Relaxed structures from a DFT study of an O vacancy near the interface of amorphous Al2O3 on β-Ga2O3(-201)

They can include metastable forms and reference structures, such as a clean host or a free molecule. Learned potentials proposed many of the starting structures, and made any amorphous part.

A periodic cell (Al96Ga120O323, charge +1, net moment 1 μB), relaxed in HSE06:
539
Lattice="10.9108 10.5813 0 -10.2616 10.5813 0 0 0 25.3893" pbc="T T T"
Al 0.465 9.935 0.025
Al 0.788 20.522 0.024
Ga -4.612 8.682 0.113
Ga 5.973 8.684 0.116
Ga 3.677 6.66 0.214
Ga 4.001 17.242 0.205
Ga -0.383 12.832 0.345
Ga -0.71 2.257 0.351
Ga 1.689 4.238 0.434
Ga -2.423 10.722 0.418
Ga 8.158 10.725 0.422
Ga 2.008 14.824 0.424
O 3.376 4.856 0.818
O -5.139 6.942 0.773
O 5.449 6.947 0.784
O 3.694 15.439 0.817
O -2.977 9.074 1.028
O 7.6 9.082 1.048
O 0.988 2.671 1.077
O 0.401 5.516 1.075
O -5.821 9.947 1.104
O 4.767 9.949 1.116
O 1.31 13.26 1.078
O 0.714 16.099 1.076
O -2.193 6.124 1.177
O -0.664 11.046 1.175
O 9.916 11.045 1.182
O -6.376 12.486 1.236
O 4.207 12.49 1.236
O -4.05 14.591 1.152
O 6.541 14.594 1.157
O -1.871 16.719 1.171
O 2.623 7.685 1.307
O -0.093 8.489 1.324
O -8.74 10.424 1.316
O 1.847 10.426 1.318
O -3.607 12.006 1.262
O 6.976 12.004 1.28
O 2.938 18.266 1.287
O 0.221 19.072 1.327
O -1.434 13.962 1.416
O -1.756 3.368 1.45
Ga -4.132 5.888 2.009
Ga -3.804 16.462 2.008
Ga -5.921 14.339 2.074
Ga 4.662 14.345 2.071
Ga -1.895 8.027 2.187
Ga -7.367 9.273 2.151
Ga 3.215 9.278 2.163
Ga -8.185 12.182 2.224
Ga 2.397 12.187 2.217
Ga 1.368 17.764 2.241
Ga -1.568 18.601 2.181
Ga 1.042 7.184 2.252
Ga -5.19 11.369 2.408
Ga 5.395 11.374 2.409
Ga -1.206 4.943 2.489
Ga -2.986 13.469 2.463
Ga 7.598 13.474 2.481
Ga -0.872 15.52 2.469
Ga 0.26 10.107 2.627
Ga 0.581 20.688 2.625
O 4.94 5.311 3.111
O -3.47 7.361 3.145
O 5.261 15.891 3.114
O 2.763 3.211 3.153
O 7.126 7.36 3.168
O 3.087 13.792 3.161
O -0.688 6.712 3.269
O -6.945 10.968 3.294
O 3.635 10.969 3.287
O -4.753 13.104 3.328
O 5.827 13.115 3.325
O -2.59 15.21 3.343
O -0.373 17.297 3.273
O -2.918 4.625 3.375
O 2.078 6.029 3.44
O -6.298 8.184 3.418
O 4.294 8.192 3.447
O 1.492 8.836 3.419
O 2.395 16.614 3.44
O 1.819 19.41 3.396
O 0.62 1.079 3.474
O 9.261 9.439 3.482
O -1.33 9.453 3.45
O -4.131 10.254 3.512
O 6.445 10.264 3.543
O 0.953 11.66 3.482
O -0.062 3.927 3.586
O -1.934 12.346 3.602
O 8.636 12.334 3.642
O 0.257 14.513 3.586
Ga 3.791 6.49 3.951
Ga -4.599 8.534 4.011
Ga 5.994 8.538 4.008
Ga 4.112 17.074 3.953
Ga -0.578 2.261 4.148
Ga 1.664 4.353 4.07
Ga 1.985 14.938 4.071
Ga -2.468 10.683 4.157
Ga 8.115 10.669 4.171
Ga -0.25 12.842 4.152
Ga -0.82 6.875 5.139
Ga -7.05 11.104 5.148
Ga 3.474 11.12 5.129
Ga -0.506 17.468 5.137
Ga -3.017 4.755 5.221
Ga -4.878 13.218 5.184
Ga 5.69 13.272 5.168
Ga -2.686 15.305 5.179
Ga 1.758 19.521 5.224
Ga 1.395 8.952 5.258
O -1.314 5.201 5.734
O 0.862 7.276 5.745
O -7.49 9.433 5.745
O -5.355 11.534 5.715
O 5.183 11.579 5.668
O -3.184 13.644 5.747
O -1.016 15.808 5.739
O 3.089 9.44 5.754
O 7.394 13.643 5.761
O 1.162 17.884 5.753
O 1.504 4.484 5.939
O 3.688 6.609 5.867
O -4.709 8.697 5.898
O 5.937 8.722 5.945
O -6.035 14.407 5.938
O 1.817 15.077 5.94
O -3.875 16.486 5.895
O 3.993 17.187 5.865
O 0.599 20.772 5.939
O -0.717 2.375 6.003
O -4.166 5.945 5.966
O -1.961 8.045 5.962
O 0.226 10.162 6
O -2.562 10.831 6
O -8.179 12.3 5.962
O 2.377 12.307 5.975
O -0.387 12.977 6.002
O 4.544 14.435 5.953
O 7.989 10.739 6.058
O -1.648 18.64 6.05
Ga 4.831 5.353 6.941
Ga 7.026 7.356 6.877
Ga -6.472 8.349 6.943
Ga 4.098 8.343 6.95
Ga 9.379 9.614 6.912
Ga 6.172 10.566 6.888
Ga 0.541 1.163 6.986
Ga 2.688 3.251 6.975
Ga -0.291 4.147 6.992
Ga 1.899 6.231 6.963
Ga -3.522 7.485 6.961
Ga -1.344 9.584 6.991
Ga -4.319 10.479 6.976
Ga 0.829 11.719 7.002
Ga -2.148 12.605 7.019
Ga 8.439 12.618 7.036
Ga 3.002 13.841 6.989
Ga 0.03 14.729 6.989
Ga 5.18 15.969 6.957
Ga 2.227 16.817 6.957
O 2.844 18.372 7.941
O 0.921 2.904 7.994
O -1.854 3.572 8.016
O 3.111 5.028 7.987
O 0.351 5.664 8.003
O -5.309 7.122 7.981
O 5.307 7.13 7.96
O 2.537 7.784 7.955
O -3.12 9.229 7.994
O -5.865 9.893 7.972
O 4.756 9.896 7.971
O 9.64 11.339 7.991
O -0.936 11.367 8.01
O -3.711 12.029 8
O 6.864 11.999 7.991
O 1.245 13.494 8.002
O -1.537 14.172 8
O 3.426 15.609 7.995
O 0.653 16.268 7.986
O -2.493 6.419 8.22
O -0.302 8.521 8.223
O -8.709 10.646 8.208
O 1.893 10.638 8.214
O -6.53 12.77 8.206
O 4.067 12.756 8.196
O -4.364 14.901 8.201
O 6.228 14.885 8.211
O -2.203 17.03 8.214
O 0 19.135 8.221
Ga -3.008 4.765 8.814
Ga -0.804 6.851 8.801
Ga 1.389 8.963 8.782
Ga -7.01 11.087 8.764
Ga 3.578 11.084 8.779
Ga -4.851 13.226 8.791
Ga 5.733 13.223 8.806
Ga -2.688 15.345 8.81
Ga -0.497 17.449 8.787
Ga 1.719 19.548 8.781
Ga 5.184 7.263 9.844
Ga 7.32 9.404 9.845
Ga 0.796 3.045 9.863
Ga 2.99 5.155 9.866
Ga -5.408 7.256 9.852
Ga -3.232 9.364 9.86
Ga -1.061 11.492 9.871
Ga 9.521 11.488 9.865
Ga 1.121 13.625 9.867
Ga 3.312 15.734 9.87
O 0.311 1.352 10.385
O 2.5 3.469 10.391
O 4.687 5.592 10.412
O -3.717 7.684 10.418
O 6.876 7.705 10.398
O -1.54 9.807 10.409
O 9.03 9.803 10.392
O 0.641 11.935 10.397
O 2.828 14.046 10.395
O 5.007 16.167 10.425
O -0.363 4.239 10.633
O -6.577 8.439 10.62
O 4.015 8.444 10.614
O 1.266 9.09 10.636
O -4.394 10.572 10.613
O 6.175 10.595 10.639
O -7.135 11.216 10.62
O 3.452 11.218 10.629
O -2.218 12.697 10.634
O 8.364 12.693 10.628
O -0.039 14.82 10.633
O -0.589 17.575 10.647
O 1.582 19.669 10.629
O -3.108 4.891 10.676
O 1.837 6.34 10.667
O -0.91 6.99 10.663
O -4.958 13.356 10.651
O 5.625 13.356 10.66
O -2.78 15.482 10.667
O 2.159 16.921 10.668
Ga -5.941 9.986 11.626
Ga 4.636 9.99 11.646
Ga -8.906 10.866 11.626
Ga 1.678 10.865 11.633
Ga -3.777 12.112 11.647
Ga -1.914 3.659 11.658
Ga 0.262 5.769 11.689
Ga -2.693 6.636 11.717
Ga 2.461 7.875 11.665
Ga -0.499 8.738 11.671
Ga 6.808 12.125 11.669
Ga -6.725 12.997 11.663
Ga 3.859 12.998 11.674
Ga -1.592 14.241 11.66
Ga -4.56 15.117 11.709
Ga 6.025 15.118 11.716
Ga 0.587 16.348 11.684
Ga -2.365 17.221 11.71
Ga 2.783 18.456 11.668
Ga -0.177 19.318 11.665
O 0.116 10.297 12.618
O -8.283 12.403 12.618
O 2.303 12.401 12.627
O -6.139 14.555 12.645
O -1.74 18.769 12.649
O 0.433 20.881 12.602
O -4.265 6.077 12.697
O -2.063 8.186 12.656
O -7.715 9.616 12.664
O 2.878 9.615 12.669
O -5.531 11.762 12.711
O 5.051 11.766 12.727
O -3.33 13.891 12.733
O 7.255 13.881 12.739
O 4.448 14.553 12.656
O -3.941 16.667 12.68
O -0.87 2.581 12.827
O -1.465 5.421 12.771
O 0.685 7.543 12.787
O -4.902 8.917 12.832
O 5.686 8.915 12.834
O -2.74 11.033 12.835
O 7.849 11.032 12.838
O -0.546 13.164 12.83
O -1.14 16.009 12.766
O 1.005 18.126 12.782
O 1.301 4.682 12.851
O 3.468 6.849 12.948
O 1.625 15.263 12.851
O 3.79 17.431 12.952
Ga 0.821 3.007 13.392
Ga -3.221 9.361 13.418
Ga 7.367 9.36 13.421
Ga -1.044 11.488 13.353
Ga 9.544 11.489 13.355
Ga 1.144 13.588 13.395
Ga 2.966 5.157 13.459
Ga -5.424 7.279 13.468
Ga 5.163 7.278 13.469
Ga 3.289 15.739 13.462
Al -7.793 9.737 14.436
Al 2.793 9.735 14.442
Al -5.592 11.794 14.52
Al 4.993 11.794 14.532
Al -3.371 13.965 14.537
Al 7.215 13.964 14.543
Al -1.442 5.498 14.598
Al 0.561 7.648 14.605
Al -1.118 16.082 14.594
Al 0.884 18.231 14.602
O -6.137 10.155 14.933
O 4.451 10.152 14.938
O -3.964 12.343 14.992
O 6.623 12.342 14.998
O -2.036 3.878 15.068
O 0.193 5.979 15.114
O -8.966 10.831 15.138
O 1.622 10.83 15.143
O -1.711 14.462 15.063
O 0.517 16.562 15.111
O 0.738 2.91 15.216
O 2.163 8.242 15.161
O -1.174 11.564 15.185
O 9.412 11.564 15.187
O 1.062 13.491 15.217
O -4.59 15.115 15.207
O 5.995 15.114 15.212
O 2.486 18.825 15.156
O 2.881 5.044 15.264
O -2.567 6.679 15.315
O -5.24 7.378 15.309
O 5.347 7.376 15.31
O -3.319 9.496 15.256
O 7.268 9.495 15.258
O 3.204 15.626 15.266
O -2.244 17.262 15.311
O -0.601 8.761 15.403
O -6.734 12.892 15.358
O 3.851 12.892 15.366
O -0.277 19.344 15.4
Al -4.145 6.074 15.92
Al -3.82 16.654 15.919
Al -8.406 12.294 16.007
Al 2.178 12.294 16.012
Al -2.954 11.264 16.116
Al 7.632 11.262 16.119
Al -6.198 14.481 16.106
Al 4.387 14.482 16.109
Al -0.94 2.736 16.211
Al -5.019 9.058 16.165
Al 5.566 9.057 16.168
Al -0.087 10.361 16.175
Al 10.499 10.361 16.175
Al -0.617 13.319 16.209
Al -2.127 8.299 16.43
Al 8.459 8.3 16.43
Al 1.368 5.164 16.451
Al 1.691 15.746 16.451
Al 2.336 8.319 16.967
O -2.291 12.854 17.046
Al 2.661 18.902 16.962
O 0.11 1.377 17.12
O -4.623 10.713 17.051
O 5.963 10.712 17.055
O 0.434 11.959 17.121
O 8.297 12.85 17.053
O -0.095 4.175 17.183
O -1.87 10.215 17.239
O 8.717 10.213 17.24
O 0.229 14.758 17.181
O 1.502 6.792 17.346
O -3.834 8.084 17.338
O 6.752 8.084 17.339
O 3.949 9.049 17.255
O -6.638 9.05 17.251
O 1.826 17.375 17.342
O 2.664 4.191 17.432
O -3.656 5.253 17.392
O 2.987 14.774 17.435
O -3.33 15.834 17.39
O 1.363 20.048 17.449
O 1.037 9.465 17.451
O -7.658 11.615 17.543
O 2.927 11.614 17.547
O -1.279 7.196 17.707
O -5.165 14.105 17.668
O 5.421 14.104 17.67
O -0.954 17.778 17.705
Al -6.171 10.72 17.91
Al 4.415 10.72 17.914
Al -3.285 13.988 18.079
Al 7.3 13.987 18.082
Al -9.184 11.013 18.283
Al 1.4 11.012 18.285
Al -2.38 5.946 18.36
Al -2.055 16.528 18.359
Al 3.817 4.12 18.731
Al 0.325 7.417 18.692
Al 4.142 14.701 18.732
Al 0.65 17.999 18.69
Al -2.475 11.109 18.825
Al 8.112 11.113 18.825
Al -0.371 4.105 18.914
Al -0.046 14.686 18.911
O -2.122 4.257 18.972
O -1.797 14.838 18.97
Al -3.96 8.266 19.112
Al 6.627 8.268 19.112
O -3.637 12.494 19.157
O 6.948 12.495 19.161
O 0.11 5.744 19.558
O 2.106 7.906 19.626
O 0.435 16.326 19.554
O 2.429 18.487 19.624
O 4.172 5.563 19.673
O -3.108 6.801 19.722
O -5.664 8.338 19.711
O 4.924 8.339 19.715
O -3.043 9.625 19.71
O 7.543 9.627 19.71
O -5.897 11.021 19.659
O 4.69 11.021 19.663
O 4.496 16.143 19.672
O -2.784 17.383 19.72
O 0.453 2.874 19.862
O -0.282 8.582 19.923
O -1.13 11.261 19.901
O 9.454 11.264 19.903
O 0.778 13.453 19.858
O 0.042 19.165 19.921
O -9.106 10.758 19.953
O 1.481 10.757 19.954
O -6.781 13.519 19.999
O 3.806 13.518 20
Al 3.608 7.177 20.123
Al 3.931 17.758 20.12
Al -5.047 12.643 20.272
Al 5.538 12.644 20.276
Al 1.932 3.064 20.817
Al 1.231 9.106 20.84
Al -6.175 9.711 20.79
Al 4.412 9.711 20.794
Al 2.256 13.643 20.814
Al 1.555 19.687 20.838
Al -0.068 1.273 20.905
Al -1.528 9.598 20.867
Al 9.058 9.6 20.865
Al 0.257 11.853 20.903
O -4.457 14.295 20.971
O 6.128 14.295 20.974
Al 5.026 5.295 21.344
Al 0.32 5.813 21.306
Al 5.349 15.876 21.344
Al 0.644 16.394 21.301
Al -2.603 6.488 21.394
Al -2.278 17.07 21.392
O 1.66 4.653 21.669
O 1.983 15.233 21.664
O -1.351 5.229 21.844
O -6.498 6.86 21.804
O 4.091 6.861 21.806
O -7.676 9.424 21.761
O 2.912 9.423 21.764
O -1.027 15.812 21.836
O -1.938 8.021 21.921
O 0.012 10.235 21.921
O -1.616 18.605 21.918
O 0.335 20.817 21.922
O 1.561 1.823 21.955
O 0.902 7.309 22.006
O -4.856 12.048 21.968
O 5.729 12.05 21.974
O 1.888 12.403 21.952
O 1.225 17.89 22.002
O -4.182 6.236 22.076
O 6.407 6.237 22.078
O -5.055 9.317 22.086
O 5.532 9.318 22.091
O -0.772 12.784 22.245
O -1.1 2.203 22.25
O -2.443 10.526 22.335
O 8.142 10.525 22.34
Al -4.106 10.642 22.748
O 4.286 4.404 22.768
Al -5.106 7.641 22.819
Al 5.483 7.642 22.823
Al 6.48 10.644 22.753
Al -4.659 13.709 22.755
Al 5.926 13.711 22.758
O 4.609 14.986 22.77
Al -1.702 3.73 22.907
Al -1.376 14.312 22.9
Al 2.644 4.756 23.165
Al -0.999 11.218 23.213
Al 9.587 11.219 23.215
Al 2.965 15.336 23.161
O -3.401 3.69 23.492
Al -7.486 9.404 23.55
O -3.074 14.269 23.488
Al 3.104 9.402 23.552
Al 1.729 1.717 23.676
Al 0.974 7.364 23.733
Al -1.962 8.296 23.664
Al 2.056 12.296 23.672
Al 1.297 17.947 23.73
Al -1.638 18.885 23.659
O -3.671 7.968 23.983
O 6.918 7.971 23.989
O 2.05 3.406 24.147
O -7.216 11.107 24.1
O 3.373 11.106 24.101
O 2.376 13.985 24.144
O 2.192 6.127 24.218
O -0.725 7.041 24.246
O -6.325 8.149 24.186
O 4.267 8.152 24.192
O 2.507 16.702 24.217
O -0.403 17.629 24.243
O 1.53 8.942 24.267
O 1.849 19.525 24.264
O 0.232 1.024 24.364
O -0.856 4.141 24.429
O -1.168 9.722 24.408
O 9.412 9.727 24.414
O 0.562 11.605 24.362
O -4.994 12.989 24.402
O 5.591 12.992 24.408
O -0.523 14.735 24.412
O -4.399 10.491 24.502
O 6.189 10.494 24.509
O -2.002 12.248 24.686
O 8.579 12.254 24.698
Al -5.778 11.547 25.138
Al 4.807 11.55 25.14
Al -3.446 13.449 25.135
Al 7.138 13.456 25.14
Al -1.002 5.66 25.305
Al -0.685 16.245 25.295
